First-principles data

formula; case; method; remark; bond dissociation energy at 0 K [eV]
CH3CHFCH3 → CH3CHFCH2 + H (gas phase); parent molecule: 2-fluoropropane; r2SCAN-D4//ωB97X-D3(BJ); not checked against measurements; 4.15
MnCl(CO)5 → Mn(CO)5 + Cl (gas phase); -; ωB97M-V//ωB97X-D3(BJ); "not checked against measurements; far from the other functionals"; 3.39
gas-phase dissociation GaMe(nBu) → Ga(nBu) + CH3; -; B2GP-PLYP-D3(BJ)//ωB97X-D3(BJ); not checked against measurements; 1.43
gas-phase dissociation CH2FCF2 → CH2=CF2 + F; parent molecule: 1,1,2-trifluoroethyl radical; CCSD(T)//ωB97X-D3(BJ); not checked against measurements; 1.91
unimolecular gas-phase decomposition of Ge(SiH3)4 to Ge(SiH3)3 + SiH3; -; r2SCAN-D4//ωB97X-D3(BJ); not checked against measurements; 2.79
gas-phase dissociation YCl2(NHMe) → YCl(NHMe) + Cl; -; CCSD(T)//ωB97X-D3(BJ); not checked against measurements; 5.38
gas-phase dissociation ZrMeF2 → ZrMeF + F; -; CCSD(T)//ωB97X-D3(BJ); "not checked against measurements; a ground state's spin is unsure"; 7.03
SnCl3I → SnCl2I + Cl (gas phase); -; B2GP-PLYP-D3(BJ)//ωB97X-D3(BJ); not checked against measurements; 3.42
AlClBr2 → AlClBr + Br (gas phase); -; B2GP-PLYP-D3(BJ)//ωB97X-D3(BJ); not checked against measurements; 4.17
unimolecular gas-phase decomposition of Y(NH2)2 to Y(NH2) + NH2; -; CCSD(T)//ωB97X-D3(BJ); not checked against measurements; 3.56
gas-phase dissociation SiH2(NHMe2) → SiH2 + HNMe2; -; ωB97M-V//ωB97X-D3(BJ); not checked against measurements; 1.38
gas-phase dissociation InMe(OMe) → In(OMe) + CH3; -; B2GP-PLYP-D3(BJ)//ωB97X-D3(BJ); not checked against measurements; 0.54
gas-phase dissociation ScH(OMe)2 → Sc(OMe)2 + H; -; B2GP-PLYP-D3(BJ)//ωB97X-D3(BJ); not checked against measurements; 2.99
gas-phase dissociation SnMe3(SMe) → SnMe3 + SMe; -; B2GP-PLYP-D3(BJ)//ωB97X-D3(BJ); not checked against measurements; 3.10
SbOBr2 → SbBr2 + O (gas phase); -; CCSD(T)//ωB97X-D3(BJ); not checked against measurements; 2.91
the gas-phase dissociation WF4(OH) → WF4 + OH; -; ωB97M-V//ωB97X-D3(BJ); not checked against measurements; 3.90
gas-phase dissociation B(vinyl)Cl2 → B(vinyl)Cl + Cl; -; PBE0-D3(BJ)//ωB97X-D3(BJ); not checked against measurements; 5.14
gas-phase BaI homolysis to Ba and I; -; B2GP-PLYP-D3(BJ)//ωB97X-D3(BJ); "not checked against measurements; the neutral has a lower form"; 3.49
SiHF2I → SiHFI + F (gas phase); -; B2GP-PLYP-D3(BJ)//ωB97X-D3(BJ); not checked against measurements; 6.60
NbCl5 → NbCl4 + Cl (gas phase); -; B2GP-PLYP-D3(BJ)//ωB97X-D3(BJ); not checked against measurements; 3.01
GeCl2(C2H4) → GeCl(C2H4) + Cl (gas phase); -; B2GP-PLYP-D3(BJ)//ωB97X-D3(BJ); not checked against measurements; 3.65
Te(SiH3)Cl → Te(SiH3) + Cl (gas phase); -; PBE0-D3(BJ)//ωB97X-D3(BJ); not checked against measurements; 2.53
gas-phase dissociation Cu(OMe) → Cu + OCH3; -; B2GP-PLYP-D3(BJ)//ωB97X-D3(BJ); not checked against measurements; 2.50
gas-phase dissociation SiMe2Ph → SiMePh + CH3; -; PBE0-D3(BJ)//ωB97X-D3(BJ); not checked against measurements; 2.80
gas-phase dissociation Al(iPr)2 → Al(iPr) + iPr; -; r2SCAN-D4//ωB97X-D3(BJ); not checked against measurements; 1.53
the gas-phase dissociation Al(OSiH3) → Al + SiH3O; -; ωB97M-V//ωB97X-D3(BJ); not checked against measurements; 5.97
the gas-phase dissociation TiHCl3 → TiCl3 + H; -; PBE0-D3(BJ)//ωB97X-D3(BJ); not checked against measurements; 1.99
gas-phase dissociation SiH3(Me-amd) → SiH2(Me-amd) + H; Me-amd: N,N'-dimethylacetamidinato; ωB97M-V//ωB97X-D3(BJ); not checked against measurements; 3.91
gas-phase dissociation Mo(NtBu)(NH2) → Mo(NtBu) + NH2; -; ωB97M-V//ωB97X-D3(BJ); "not checked against measurements; a ground state's spin is unsure"; 3.97
unimolecular gas-phase decomposition of Ti(OH)4 to Ti(OH)3 + OH; -; r2SCAN-D4//ωB97X-D3(BJ); not checked against measurements; 4.66
gas-phase ZrO homolysis to Zr and O; -; B2GP-PLYP-D3(BJ)//ωB97X-D3(BJ); "not checked against measurements; a ground state's spin is unsure; an atom's spin-orbit lowering may be too small"; 7.84
gas-phase dissociation Mg(vinyl)Cl → MgCl + C2H3; -; B2GP-PLYP-D3(BJ)//ωB97X-D3(BJ); not checked against measurements; 3.00